Ta2AuN (P-3m1) | r2SCAN meta-GGA | ρ 16.34 g cm⁻³ | signed distance to the hull of all other phases (positive above) 143 meV/atom | cohesion energy 6.66 eV/atom | N(EF) 0.35 per eV per atom
tetragonal Ca15AgGe16N32 (I-4, No. 82) | r2SCAN meta-GGA | ρ 4.57 g cm⁻³ | signed distance to the hull of all other phases (positive above) 38 meV/atom | cohesion energy 4.62 eV/atom
orthorhombic HfSi2 (Cmcm, No. 63) | r2SCAN meta-GGA | ρ 7.64 g cm⁻³ | signed distance to the hull of all other phases (positive above) 90 meV/atom | cohesion energy 5.71 eV/atom | N(EF) 0.28 per eV per atom; vs observed: HfSi2 (C49, Cmcm): density = 7.97 g/cm³
rhombohedral AgAu5 (R32, No. 155) | r2SCAN meta-GGA | ρ 17.27 g cm⁻³ | cohesion energy 3.36 eV/atom | N(EF) 0.278 per eV per atom
rhombohedral Zr6ON (R32, No. 155) | r2SCAN meta-GGA | ρ 6.61 g cm⁻³ | signed distance to the hull of all other phases (positive above) 6 meV/atom | cohesion energy 6.50 eV/atom | N(EF) 0.72 per eV per atom
triclinic Y7Cu16BeO32 (P1, No. 1) | HSE06 hybrid DFT | ρ 5.94 g cm⁻³
triclinic (H3O)PbFe5(HSO4)6(SO4)6 (P1, No. 1) | r2SCAN+U | ρ 2.92 g cm⁻³ | signed distance to the hull of all other phases (positive above) 11 meV/atom
monoclinic AgSbSiO5 (C2/c, No. 15) | r2SCAN meta-GGA | ρ 5.76 g cm⁻³ | signed distance to the hull of all other phases (positive above) 31 meV/atom | cohesion energy 4.86 eV/atom
orthorhombic Ta3Ir12Ge2 (Amm2, No. 38) | r2SCAN meta-GGA | ρ 19.16 g cm⁻³ | signed distance to the hull of all other phases (positive above) 97 meV/atom | cohesion energy 7.40 eV/atom | N(EF) 0.48 per eV per atom
Ca2MgWO6 (R3) | r2SCAN+U | ρ 5.46 g cm⁻³ | signed distance to the hull of all other phases (positive above) 23 meV/atom
Hf6Ni16Ge7 (Fm-3m) | r2SCAN meta-GGA | ρ 10.99 g cm⁻³ | signed distance to the hull of all other phases (positive above) -33 meV/atom | cohesion energy 5.41 eV/atom | N(EF) 0.52 per eV per atom
monoclinic LiCaAlN2 (P21/c, No. 14) | r2SCAN meta-GGA | ρ 2.98 g cm⁻³ | signed distance to the hull of all other phases (positive above) -23 meV/atom | cohesion energy 4.59 eV/atom
cubic Ta4Si3O16 (I-43m, No. 217) | r2SCAN meta-GGA | ρ 6.69 g cm⁻³ | signed distance to the hull of all other phases (positive above) 60 meV/atom | cohesion energy 6.97 eV/atom
cubic BiAs3O6 (P4332, No. 212) | r2SCAN meta-GGA | ρ 5.13 g cm⁻³ | signed distance to the hull of all other phases (positive above) 22 meV/atom | cohesion energy 4.08 eV/atom
tetragonal TiZnAl2 (P4/mmm, No. 123) | r2SCAN meta-GGA | ρ 4.62 g cm⁻³ | signed distance to the hull of all other phases (positive above) -13 meV/atom | cohesion energy 3.76 eV/atom | N(EF) 0.30 per eV per atom
monoclinic Cs4Cu3AuSi4S12 (C2, No. 5) | r2SCAN+rVV10 | ρ 3.61 g cm⁻³ | signed distance to the hull of all other phases (positive above) 47 meV/atom | cohesion energy 4.07 eV/atom